| Compound | System | Theory | Remark | Peak cross-section of the O K-edge absorption (1st of 3 peaks) [Mb] | Peak cross-section of the O K-edge absorption (2nd of 3 peaks) [Mb] | Peak cross-section of the O K-edge absorption (3rd of 3 peaks) [Mb] |
|---|---|---|---|---|---|---|
| non-crystalline InGaZnO$_4$ | O atom (neighbours Ga at 1.92 Å (which has 4 O), Ga at 1.94 Å (4 O), Zn at 1.99 Å (5 O), In at 2.28 Å (6 O); 2.47 Å from the defect) at an O vacancy (charge +2; the missing O was bonded to 2 In and 1 Ga; nearest metals Ga at 2.4 Å, In at 2.5 Å, In at 2.5 Å, Ga at 3.0 Å and Zn at 3.1 Å), broadening = 1 eV, energy calibrated to expt. ZnO peak | r2SCAN with half a core hole | not checked against measurements; a learned potential made the glass | 1.64 | 0.77 | 0.54 |